1. Ge3 Sc1 Te6 (1 0 0) [P21/m, #11]: r2SCAN+rVV10 WF 4.73 eV